DFT results

ZrNi2Si2 (I4/mmm)
functional: HSE03
DOS within ~0.4 eV of E_F: 0.426 states/eV per atom

Ca2RuNiGe2 (P-4m2), point defect Fe_Ru, sublattice concentration 1/4
functional: PBEsol
DOS within ~0.4 eV of E_F: 0.656 states/eV per atom
spin polarisation in the vicinity of the Fermi level: 3.52 %
total spin moment per cell: 1.33 μB
largest on-site spin moment: 1.393 μB